Simulation summary

| Compound | Symmetry | System | Functional | Remark | Result |
|---|---|---|---|---|---|
| nickel disilicide (NiSi2) | - | (597) facet, fluorite structure, unreconstructed, terrace ending in a whole Si-Ni-Si layer, vicinal to (111), lowest-energy edge termination in PBEsol at midway chemical potentials, whose least coordinated atom is Si with 5 neighbours, stoichiometric | LDA on rescaled PBEsol geometries | not checked against measurements | surface energy γ 1.46 J/m² |
| niobium disilicide (NbSi2) | P6222 | Be hopping between interstitial positions | DFT-r2SCAN | not checked against measurements | diffusion barrier along [100] 1.70 eV; migration barrier in all three dimensions 2.02 eV; highest saddle-point energy along the Be diffusion path relative to bulk Be 2.98 eV |
| an extra Ag atom in amorphous LaAlO3 | - | charge +1, mean over cells | PBEsol on r2SCAN geometries | not checked against measurements; a learned potential made the glass | Em for migration 10 Å away from the lowest-energy site 1.79 eV |
| silicon (Si) | - | substitutional Au impurity complexed with a substitutional In impurity (Au_Si–In_Si), charge -1, spin 1/2, about Cs symmetry, nucleus: In with 3 Si at 2.53 to 2.54 Å and 1 Au at 2.74 Å, part of the defect, 3.84 Å from the atom with the most spin | r2SCAN on HSE06 geometries | the isotropic part lacks core polarization; in a test radical the isotropic part was over 25% off the all-electron value | isotropic hyperfine coupling constant a_iso for ¹¹⁵In -51.0 MHz; axial component of the ¹¹⁵In hyperfine tensor, (A∥ − a_iso)/2 6.20 MHz |
| the reaction MoO2Br2* → MoOBr2* + O* on Si-terminated tetragonal MoSi2(112) precovered with 5.6 I per nm² | - | 1.24 nm² cell | rev-vdW-DF2 | this method missed its lab check on clean surfaces' barriers; the surface itself rearranges; the layer rearranges into a higher form than its reference, and a lower one may exist; the barrier may be too high, as the path starts above the reactants' lowest state; the search may have missed a lower arrangement of the layer | forward activation barrier from the adsorbed reactant 1.24 eV |
| reaction of HF with Ga(OH)F(H2O)–OGa(OH)2(H2O) (model compound for Ga2O3) that cleaves the Ga–O linkage in aqueous solution | - | 3 further explicit waters, etchant at 1 mol/L, a path on which the metal first binds the new group | LC-ωPBE-D3(BJ)/SMD//B3LYP-D4 | this method missed its lab check; includes the metal's uptake of water; the metal may hold too few waters; forms with a further bridge, which can be much lower, were left out | reactant-complex free energy at 25 °C, referenced to the free reactants -21.0 kJ mol⁻¹; Gibbs free energy of the first transition state (Ga-F bond formation and H transfer) relative to the separated reactants at 25 °C 14.2 kJ mol⁻¹; relative free energy of the product complex (PC) at 25 °C, with the sum of the isolated reactants set to zero -19.4 kJ mol⁻¹ |
| surface reaction CH3NH_ads → CH3_ads + NH_ads on NiAl(100), Al termination | - | - | rev-vdW-DF2 | not checked against measurements | ΔE_rxn (species adsorbed separately) -0.37 eV |
| the gas-phase protolysis Hf(CH3O)2Cl2 + CH3OH → Hf(CH3O)3Cl + HCl | - | - | ωB97X-D3(BJ) | - | reaction entropy change ΔS at 298 K and a pressure of 1 bar -12.1 J/(mol K); reaction zero-point energy change ΔE_ZPE -12.0 kJ mol⁻¹ |
| germanium (Ge) | - | interstitial Cr (Cr_i), charge +1, 5 unpaired electrons | PBEsol (partly with r2SCAN force constants) + T-matrix | not checked against measurements; leaves out scattering by the defect's spin or reorientation; the host's gap nearly or wholly closes in this functional; rough, as an atom is too loosely held to be harmonic; sensitive to a small gap between the defect's levels | lowest phonon resonance frequency (sharp or broad resonance) in the scattering phase shifts 1.2 THz |
| β-Si3N4(0001) with 6.0 NH2 and 6.0 NH per nm² | - | reaction N-H* + HfBr4 → N-HfBr3* + HBr (first ligand exchange), 1.50 nm² cell | rev-vdW-DF2//r2SCAN+rVV10 | r2SCAN+rVV10 missed its lab check on barriers; a lower path may exist | activation barrier relative to the adsorbed state 0.68 eV |
| binding of the H2PO4⁻ anion to [Cr(H2PO4)(H2O)5]²⁺ yielding [Cr(H2PO4)2(H2O)4]⁺ + H2O in water | - | ligand, in any protonation state: phosphate | r2SCAN-D4/SMD//B3LYP-D4 with 12 explicit outer waters | the same calculation in ωB97M-V/SMD missed its lab check; the method's mean absolute error on like measurements is 2.9 log units | log10 of the stability constant at 25 °C 1.5 |
| MoCl5/hydroxylated m-HfO2(001), bridging OH density 7.6 nm⁻² | - | coverage 0.95 per nm², intact | r2SCAN+rVV10 | at best metastable, as a reacted form is lower in r2SCAN+rVV10 | deformation energy of the surface 2.12 eV; adsorbate contribution to the deformation energy 3.14 eV; interaction energy between the deformed adsorbate and the deformed surface -7.40 eV; nonlocal dispersion contribution to the adsorption energy -0.71 eV; change in vibrational zero-point energy (ZPE) due to adsorption 0.04 eV; highest harmonic wavenumber of the adsorbate 404 1/cm |
| pristine (110) face of RuAl | - | ordered monolayer of the thiol C12H10S (R-SH → RS* + ½ H2, R = biphenyl-4-yl), 3.99 molecules per nm², 2 per cell | r2SCAN+rVV10 on rev-vdW-DF2 geometries | this kind of calculation missed its lab check; r2SCAN+rVV10's magnetism here may be an artefact; such changes were mostly too negative | work function shift ΔΦ on coating -1.28 eV |
| amorphous In-Ga-Zn-O (In:Ga:Zn = 3:2:1) | - | O atom (bonded to 2 In and 1 Ga; 3.64 Å from the defect) at interstitial H (charge +1; as a hydroxyl; nearest metals Zn at 2.3 Å, In at 2.4 Å, In at 2.6 Å, In at 2.7 Å and In at 3.5 Å) | DFT-r2SCAN | not checked against measurements; a learned potential made the glass; without the cell's charged background, about 0.2 eV higher per unit of positive charge; with the core hole its sign may differ | initial-state oxygen 1s core-electron binding energy minus its mean value in the film without defects 0.01 eV; O 1s binding energy shift in the initial-state approximation, relative to the same atom without the defect 0.18 eV |
| gaseous SbH2(OtBu) | - | name: (tert-butoxo)dihydridoantimony | binary-encounter-Bethe (BEB) theory on G0W0 levels//ωB97X-D3(BJ) | not checked against measurements | incident electron energy at maximum ionization cross section 70 eV |
| H_i point defect near the interface of a-ZrO2 on a-Al2O3 | - | 4.7 Å into the amorphous Al2O3 from interface 2, bonded to 1 O at charge +1, bonded to 2 Al at charge -1 | TASK | one site in one model; its depth differs with its charge; the same calculation in HSE06 missed its lab check | (+1/-1) charge transition level above the VBM of amorphous ZrO2 3.33 eV |